{"compound": "MoI2", "space_group": "Cmce", "method": "revPBE", "remark": "it relaxed far from the starting structure", "net magnetic moment [μB/atom]": 0.00}
{"compound": "polydymite (Ni₃S₄)", "method": "HSE06", "net magnetic moment [μB/atom]": 0.00}
{"compound": "spinel LiO₄Ti₂", "method": "r2SCAN+D3", "net magnetic moment [μB/atom]": 0.08}
{"compound": "Pb2MnO4", "space_group": "P-421c", "method": "optB86b-vdW", "remark": "in its own antiferromagnetic order", "net magnetic moment [μB/atom]": 0.00}